We ran transition-state theory on optB88-vdW//r²SCAN+rVV10 on the reaction [C4H9S]* + MoO2(acac)2 → acac* + [C4H9S]MoO2(acac) (MoO2(acac)2 = bis(acetylacetonato)dioxomolybdenum) at a full inhibitor layer of butanethiol (bound by BuSH → C4H9S* + ½ H2; 5.9 per nm²), less one molecule per cell, on bare Mo(110) slab (A = 1.54 nm², P = 10 Pa) (remark: not checked against measurements; from a constrained structure, not a true saddle; the separated products may be too high; with estimated vibrations) and found that its log₁₀ of the net reaction rate per surface site (s⁻¹) at 150 °C, side reactions ignored is -25.0, its log₁₀ of the net reaction rate per surface site (s⁻¹) at 250 °C, side reactions ignored is -21.2 and its log₁₀ of the net reaction rate per surface site (s⁻¹) at 350 °C, side reactions ignored is -18.6.

We ran LAK + Boltzmann transport on the rough (010) surface of MnP-type NiSi with 0.25 ML of self-adatoms on random lattice sites (configurational average (2 samples), supercell area A = 114 Å²) (remark: the same calculation in r2SCAN missed its lab check on pure metals) and found that its surface diffuseness 1 − p (0 = fully specular) is 0.882, its direction-averaged (ρ − ρ$_{bulk}$)·d per surface of a thick film is 19.19 μΩ cm nm, its surface-scattering contribution to the resistivity–thickness product per surface, thick-film limit, current along [100] is 14.64 μΩ cm nm and its surface-scattering contribution to the resistivity–thickness product per surface, thick-film limit, current along [001] is 23.74 μΩ cm nm.

When CH3CH2CH2CH adsorbed on Rh(211) is calculated with rev-vdW-DF2, the shortest adsorbate-to-substrate C–Rh bond distance is 2.03 Å and the longest C-C bond length in the adsorbate is 1.54 Å.

We ran r²SCAN+rVV10 on (dimethylamino)trimethylsilane adsorbed on Si(100)-(2×1) with two Cl per dimer, one on each dimer atom (surface cell area 1.18 nm²) (remark: not checked against measurements) and found that its adsorption energy for molecular (undissociated) adsorption, negative if favorable is -0.47 eV.

We ran r²SCAN+rVV10//rev-vdW-DF2 on HI adsorbed on Si-terminated ZrSi2(021) (axes c < a < b) (remark: the same calculation in rev-vdW-DF2 missed its lab check on binding energies) and found that its harmonic free energy of adsorption at 10 Pa and 200 °C is 0.61 eV, its harmonic free energy of adsorption at 10 Pa and 300 °C is 0.83 eV and its harmonic free energy of adsorption at 10 Pa and 400 °C is 1.04 eV.

We ran r²SCAN on an In atom (neighbours O at 2.05, 2.08, 2.16, 2.17 and 2.28 Å; nearest metal Zn at 3.07 Å; 2.37 Å from the defect) at interstitial H (charge +1; as a hydroxyl; nearest metals In at 2.4 Å, In at 2.7 Å, In at 2.8 Å, In at 2.9 Å and In at 3.3 Å) in amorphous In-Zn-O with In:Zn = 2:1 (remark: such values missed their lab check, which had only other elements; a learned potential made the glass) and found that its C_Q (e²qQ/h) of ¹¹⁵In is -335 MHz and its quadrupolar asymmetry is 0.37.

When an extra In atom in amorphous InGaZnO4 (charge +3, mean over cells) is calculated with DD-PBE0 on r²SCAN geometries (remark: not checked against measurements; a learned potential made the glass; a lower path may be missing), the migration energy barrier to a distance of 10 Å, referenced to the lowest site is 3.00 eV.

When an In atom (neighbours O at 2.05, 2.11, 2.12, 2.16 and 2.23 Å; nearest metal In at 3.28 Å; 4.94 Å from the defect) at an O vacancy (charge +1; the missing O was bonded to 1 In and 2 Zn; nearest metals In at 1.9 Å, Zn at 2.4 Å, Zn at 2.7 Å, Ga at 3.2 Å and Ga at 3.4 Å) in reduced-density amorphous InGaZnO$_4$ (ρ = 4.75 g cm⁻³) is calculated with HSE06 on r²SCAN geometries (remark: a learned potential made the glass; this form is never the stable one in HSE06), the s-orbital spin population in the atom's PAW sphere is 0.006 electrons, the p-projected spin density integrated over the atomic PAW sphere is 0.000 electrons and the local d spin magnetization in the PAW sphere is 0.000 electrons.

When carbon substituting for oxygen in cubic In$_2$O$_3$ (lowest-energy configuration for each charge state) is calculated with HSE06 (remark: not checked against measurements), the P$_{min}$ (q = +2, E$_F$ at VBM), lowest principal value of the elastic dipole tensor P$_{ij}$ (P > 0 for expansion) is 8.5 eV, the P$_2$ (principal elastic dipole components ordered P$_1$ ≤ P$_2$ ≤ P$_3$, positive = expansive), q = +2, E$_F$ = E$_{VBM}$ is 17.7 eV and the largest eigenvalue of the defect force-dipole tensor at charge +2, with the Fermi level at the valence band edge (positive when the defect expands the lattice) is 19.1 eV.

We ran HSE06+rVV10 on r²SCAN+rVV10 geometries on single Al atom on suspended single-layer GaSe with one V_Se in the top face (remark: not checked against measurements; may not be converged; a trap on the path costs more to leave; from below, a trap on the path costs more to leave) and found that its through-layer migration barrier for an atom landing on the upper face, relative to its landing site is 1.81 eV and its through-sheet diffusion barrier from below, starting at the landing site is 1.50 eV.

When the reaction Al-O + H2O → Al-OH + H-O of one molecule with one Al-O bond in amorphous MgAl2O4 (at one 1.91 Å bond picked as typical, with the attacked Al bonded to 6 O, and the leaving O to 3 Al and 1 Mg at angles of 91°, 95° and 166° to the bond) is calculated with r²SCAN on r²SCAN+rVV10 geometries (remark: the same calculation in r2SCAN+rVV10 missed its lab check on reaction energies; a learned potential made the glass; other bonds change too; the search is unsure in glasses with a metal), the reaction energy ΔE referenced to the isolated molecule and the bare glass, negative if favorable is 0.09 eV.

When 1H-MoS$_2$ monolayer, free-standing, with two side-by-side S vacancies in the upper S plane and one Zn atom is calculated with RPBE on r²SCAN+rVV10 geometries (remark: not checked against measurements; assumes that the spin changes freely), the through-layer migration barrier for an atom landing on the upper face, relative to its landing site is 3.60 eV and the through-sheet diffusion barrier from below, starting at the landing site is 3.44 eV.

We ran r²SCAN-D4//ωB97X-D3(BJ) on the gas-phase dissociative ionization e⁻ + Mo(NMe2)3 → Mo(NMe2)2⁺ + NMe2 + 2 e⁻ (remark: not checked against measurements) and found that its minimum energy thermochemically required for the reaction at 0 K is 8.65 eV.

When the reaction Mo(N(CH3)2)2(NH2)* → Mo(HN(CH3)2)(N(CH3)2)(NH)* on Mo/N-terminated β-Mo2N(001) is calculated with RPBE//rev-vdW-DF2, the forward barrier E$_a$,fwd, referenced to the adsorbed reactant is 1.12 eV.

We ran ωB97M-V//ωB97X-D3(BJ) on gaseous IrH(PF3)2 (name: hydridobis(trifluorophosphine)iridium) and found that its cation energy change on optimisation from the neutral molecule's geometry is -1.16 eV and its energy change on structural relaxation of the anion after vertical electron attachment is -0.65 eV.

We ran r²SCAN-D4//ωB97X-D3(BJ) on the gas-phase ligand exchange AlH(CH3)2 + SiH2Cl2 → Al(CH3)2Cl + SiH3Cl (remark: not checked against measurements) and found that its ΔH of reaction at 298 K is -80.4 kJ/mol.

When the initial uptake of bis(ethylcyclopentadienyl)ruthenium after the inhibitor 1,3-dimethylimidazol-2-ylidene (100 Pa; a layer with a one-molecule gap in each cell wherever it stays) on clean (100) face of TiN versus amorphous Si$_3$N$_4$ carrying 4.3 NH$_2$ and 4.3 NH groups per square nanometer (p$_{precursor}$ = 10 Pa) is calculated with transition-state theory on optB88-vdW//r²SCAN+rVV10 (no better than guessing on published processes) (remark: r2SCAN+rVV10 missed its lab check on sticking probabilities; first steps on ideal surfaces, not a film's selectivity; one patch of a glass that a learned potential made; the slab has a lower form; this approach missed its lab check on selectivity; uptake on Si3N4 is rough; uptake on TiN(100) is rough), the orders of magnitude in uptake-rate ratio, TiN(100) over Si$_3$N$_4$, at 250 °C is 5.2 and the orders of magnitude in uptake-rate ratio, TiN(100) over Si$_3$N$_4$, at 350 °C is 4.5.

When the gas-phase reaction Si(CH3)2(N(CH3)2)2 + C6H5OH → Si(CH3)2(OC6H5)(N(CH3)2) + HN(CH3)2 (second reactant: a molecular model of a phenolic hydroxyl; surface modeled: an oxidised carbon mask, or a resist) is calculated with r²SCAN-D4//ωB97X-D3(BJ) (remark: not checked against measurements), the ΔH of reaction at 298 K is -50.1 kJ/mol.

When PH$_3$ on the GaN(0001) surface with 3/4 ML NH$_2$ and 1/4 ML NH$_3$ on the top Ga atoms (associative (non-dissociative) adsorption at 0.95 nm⁻²) is calculated with r²SCAN+rVV10 (remark: not checked against measurements; the slab has an unscreened polarization field), the adsorbate binding energy E$_b$ (more negative = stronger binding) is -0.23 eV.

We ran r²SCAN+rVV10//rev-vdW-DF2 on the reaction Ru(chd)(CO)3* + O* → Ru(CO)3* + cyclo[CH(O)CH2CH2CHCHCH]* on Ru(0001) precovered with 7.5 O per nm² (1.59 nm² cell, chd: 1,3-cyclohexadiene) (remark: the same calculation in rev-vdW-DF2 missed its lab check on clean surfaces' barriers; the barrier may be too high, as the path starts above the reactants' lowest state; only an estimate, as no saddle converged; the clean surface's cell may differ in width; the clean surface's value is doubtful) and found that its coverage-induced shift of the transition-state energy from its clean-surface value, both relative to the gas phase is 2.96 eV.

We ran PBE0-D3(BJ) on r²SCAN+rVV10 geometries on the reaction Al-O + NH3 → Al-NH2 + H-O of one molecule with one Al-O bond in vitreous Al$_2$O$_3$ (attack at the Al of one AlO5 unit, 1.82 Å bond taken as typical, leaving O shared by 3 Al at 118° and 132° to this bond) (remark: the same calculation in r2SCAN+rVV10 missed its lab check on reaction energies; a learned potential made the glass; other bonds change too; the search is unsure in glasses with a metal; the attacked bond doesn't fully break) and found that its reaction energy ΔE referenced to the isolated molecule and the bare glass, negative if favorable is 1.54 eV.

When the reaction SiBr* → Br* + Si* on W(110) is calculated with rev-vdW-DF2 (remark: not checked against measurements), the reaction energy at infinite separation of the adsorbed species is -0.87 eV.

When O_i in a-In-Ga-Zn-O (In:Ga:Zn = 2:1:1) (site relaxing to a peroxide at q = 0, d(O–In) = 2.25, 2.34 Å on the first O and 2.23, 2.29, 2.30 Å on the second) is calculated with HSE06 (relaxed in HSE06) (remark: a learned potential made the glass; not checked against measurements, and a related check on crystals missed; one site in one model), the charge-state transition level (2-/0) referenced to the VBM is 1.45 eV.

When magnesium substituting for aluminum in Al1 N1 (charge 0, spin 1/2, about C3v symmetry, nucleus: Al with 4 N at 1.87 to 1.91 Å, 1.91 Å from the atom with the most spin, mean of 3 alike) is calculated with DD-PBE0 on HSE06 geometries, the ²⁷Al quadrupolar coupling constant is 5.62 MHz and the integrated spin magnetization in the atom's Voronoi volume is -0.004 electrons.

We ran harmonic transition-state theory on RPBE//rev-vdW-DF2 on the loss of one H atom from adsorbed CH$_3$N(CH$_2$)CH$_3$ to the Cu(111) surface, leaving CH$_3$N(CH)CH$_3$* and H* and found that its log10 of the forward rate constant in s⁻¹ at 200 °C is 3.4, its log10 of the forward rate constant in s⁻¹ at 300 °C is 5.2, its log10 of the forward rate constant in s⁻¹ at 400 °C is 6.5 and its log10(k$_{rev}$/s⁻¹) at 300 °C, per site at unit coverages is 9.0.

We ran PBEsol on r²SCAN+rVV10 geometries on a free-standing (101) film of 6 cation layers cut from tetragonal (P42/nmc) HfO2 (indexed on a 3.6 × 3.6 × 5.2 Å cell, bare, doped with 1 Be for Hf and 1 O vacancy per 45 Å² cell, dopants in the outermost cation layer) (remark: not checked against measurements; the doped film is only metastable) and found that its solution energy (taking up wurtzite BeO and giving off monoclinic HfO2) is 0.924 eV per Be and its change in vacuum-level discontinuity on dopant incorporation (surface near the dopants minus remote surface) is 0.04 eV.

We ran HSE06 on a gallium-site vacancy in Ga1 P1 (charge -1, spin 1, about C3v symmetry, nucleus: Ga with 4 P at 2.36 to 2.37 Å, 4.61 Å from the atom with the most spin, mean of 3 alike) (remark: the isotropic part lacks core polarization) and found that its gallium-69 contact hyperfine constant is -5.05 MHz and its anisotropic part (A∥ − a$_{iso}$)/2 of the ⁶⁹Ga hyperfine interaction is -0.13 MHz.

When nickel substituting for silicon in Co1 Si2 [Fm$\bar{3}$m] is calculated with PBEsol on r²SCAN geometries (remark: not checked against measurements), the solution energy of Ni relative to bulk Ni and bulk Si is 1.27 eV.

We ran r²SCAN+rVV10 on the etch step (*GeH)(*Si)2SiF + HF(g) + H2O(g) → (*GeH)(*Si)SiF2 + *SiH + H2O(g) (HF breaking the Si-Si back bond, with H2O as the proton's relay) on hydrogen-passivated Si$_{0.5}$Ge$_{0.5}$(100)-2×1 surface with a single H bonded to every dimer atom (reacting Si initially bonded to F (1.62 Å), Si (2.35 Å), Si (2.36 Å) and Ge (2.46 Å), breaking the 2.36 Å bond, cell area 1.22 nm²) (remark: one random arrangement of the alloy) and found that its change in zero-point energy from the adsorbed reactant to the transition state is -0.05 eV, its ΔZPE (separated reactants → TS) is 0.11 eV, its vibrational zero-point term in the energy of co-adsorption of both unreacted molecules is 0.16 eV and its vibrational zero-point energy of the separated products relative to that of the separated reactants is 0.03 eV.

When an O vacancy holding one H (charge 0; as H on metal; the missing O was bonded to 1 In, 2 Ga and 1 Zn; nearest metals In at 1.8 Å, Ga at 2.0 Å, Zn at 2.2 Å, Ga at 2.5 Å and Ga at 3.5 Å) in amorphous In-Ga-Zn oxide (In:Ga:Zn = 3:2:1) is calculated with HSE06 on r²SCAN geometries (remark: not checked against measurements; a learned potential made the glass; it may ionize in a larger cell; this form is never the stable one in HSE06), the second-moment width √M$_2$ of the full In, Ga and H ESR hyperfine envelope is 154.4 mT, the rms width of the whole ESR spectrum from In, Ga and H hyperfine coupling with the dominant nucleus omitted is 49.7 mT and the spin-density participation ratio normalised to a cell of about 170 atoms is 0.050.

We ran r²SCAN on a Ga atom (bonded to 5 O; 3.54 Å from the defect) at an O vacancy holding two H (charge +2; as one H on metal and a hydroxyl; the missing O was bonded to 1 In and 2 Ga; nearest metals Ga at 1.8 Å, In at 2.1 Å, Ga at 2.2 Å, In at 3.3 Å and Ga at 3.6 Å) in amorphous In-Ga-O with In:Ga = 1:2 (remark: such values missed their lab check; a learned potential made the glass; the structure isn't a minimum in HSE06) and found that its C_Q(⁷¹Ga) is 14.3 MHz and its quadrupolar asymmetry is 0.55.

When Hf2 Pt3 [I4/mmm] (DFT-r2SCAN optimised crystal structure) is calculated with LAK + Boltzmann transport with a constant mean free path (remark: the same calculation in r2SCAN missed its lab check; the lattice has imaginary phonons at 295 K in one or more functionals; a component's sign depends on the scattering that is assumed), the ordinary R$_H$ at 295 K (H ∥ a, low-field limit, negative if electron-like) is 1.34 ×10⁻¹⁰ m³/C, the ordinary Hall coefficient R$_0$ in the low-field limit (T = 295 K, H ∥ c, negative for electrons) is 0.107 ×10⁻¹⁰ m³/C and the orientationally averaged weak-field ordinary Hall coefficient at 295 K is 0.931 ×10⁻¹⁰ m³/C.